First-principles data

At the r²SCAN level, trigonal Sn₈PtNi₇ in P3̄m1 (-1.5% [11̄00] uniaxial strain) shows a density of states within about 0.4 eV of the Fermi level of 0.437 states/eV per atom, an energy relative to the unstrained cell of 1.343 meV/atom and a uniaxial stress, positive in tension of -1.717 GPa.

According to r²SCAN, CV2 in Pbcn has a density of states within about 0.4 eV of the Fermi level of 0.586 states/eV per atom.

At the r2SCAN+D3(BJ) level, BiTe in Fm-3m shows a density of states within about 0.4 eV of the Fermi level of 0.756 states/eV per atom.

At the MS0 level, orthorhombic In₂C₃P₆ in Cmmm shows a density of states within about 0.4 eV of the Fermi level of 0.321 states/eV per atom.

At the r2SCAN+rVV10 level, tetragonal Cu₄Y₂As₅ in I4/mmm shows a density of states within about 0.4 eV of the Fermi level of 0.295 states/eV per atom.

According to HSE06, rhombohedral Pd₂Co₃ in R3̄m (without spin polarization) has a density of states within about 0.4 eV of the Fermi level of 1.018 states/eV per atom.

According to LDA, WMoCo8Al2 in P3m1 has a density of states within about 0.4 eV of the Fermi level of 1.398 states/eV per atom and a largest spin moment on one atom of 0.000 μB.

At the HSE06 level, tetragonal In₂Cu₉Ge in P4/mmm (+2% (110) biaxial strain) shows a density of states within about 0.4 eV of the Fermi level of 0.262 states/eV per atom, an energy relative to the unstrained cell of 6.688 meV/atom and a mean in-plane stress, positive in tension of 3.679 GPa.

According to OFR2, monoclinic Ni₄TaZrTe₆ in Pm has a density of states within about 0.4 eV of the Fermi level of 0.729 states/eV per atom.

At the SCAN level, Ni9Al2Si in P4/mmm (at 4.5 GPa) shows a density of states within about 0.4 eV of the Fermi level of 0.854 states/eV per atom.

According to HISS, orthorhombic Ni₂PtCoSi₄ in Amm2 (ordered, space group Amm2, 60% unlike pairs) has a density of states within about 0.4 eV of the Fermi level of 0.195 states/eV per atom.

According to LDA, TaSn2PtS8 in P2/m (-1% biaxial strain in the (001) plane) (remark: doubtful: the average over energy may be far from the value at the Fermi level itself, and can even change the other way) has a density of states within about 0.4 eV of the Fermi level of 0.238 states/eV per atom.

At the r²SCAN level, Ti₂MgO₄ spinel in Fd3̄m (+2.4% [111] uniaxial strain) shows a density of states within about 0.4 eV of the Fermi level of 0.601 states/eV per atom, an energy relative to the unstrained cell of 3.438 meV/atom and a uniaxial stress, positive in tension of 4.520 GPa.

According to vdW-DF-cx, orthorhombic Al₅Cu₆Ta in Cmmm has a density of states within about 0.4 eV of the Fermi level of 0.387 states/eV per atom.

According to mTASK, rhombohedral Sc₂TeSe in R3m (ordered, space group R3m, 40% unlike pairs) has a density of states within about 0.4 eV of the Fermi level of 0.413 states/eV per atom.

According to HSE06, orthorhombic PdHf in Pmma has a density of states within about 0.4 eV of the Fermi level of 0.542 states/eV per atom.

At the r²SCAN level, orthorhombic Ir₁₀CrV in Imm2 shows a density of states within about 0.4 eV of the Fermi level of 0.854 states/eV per atom.

According to r²SCAN, cubic SnAu₂Y in Fm3̄m has a density of states within about 0.4 eV of the Fermi level of 0.323 states/eV per atom.

At the HSE12s level, FeZn12 in Im-3 shows a density of states within about 0.4 eV of the Fermi level of 0.267 states/eV per atom, a spin polarisation near the Fermi level of 0.62 % and a largest spin moment on one atom of 3.136 μB.

According to vdW-DF2, monoclinic Zr₂V₂Se₇Te in Pm has a density of states within about 0.4 eV of the Fermi level of 0.542 states/eV per atom, a spin polarisation near the Fermi level of 65.20 % and a largest spin moment on one atom of 1.282 μB.

At the r2SCAN+SOC level, tetragonal NbHfPb₂O₆ in P4/mmm (ordered, space group P4/mmm, 67% unlike pairs) shows a density of states within about 0.4 eV of the Fermi level of 0.462 states/eV per atom.

According to WC, Hg2Sn4Se5Te in P3m1 has a density of states within about 0.4 eV of the Fermi level of 0.280 states/eV per atom.

At the PBEsol level, cubic Sn₇Pd₃ in Im3̄m (remark: doubtful) shows a density of states within about 0.4 eV of the Fermi level of 0.512 states/eV per atom.

According to r²SCAN, rhombohedral Pt₃PdZr₆Ta₆ in R3 has a density of states within about 0.4 eV of the Fermi level of 0.653 states/eV per atom.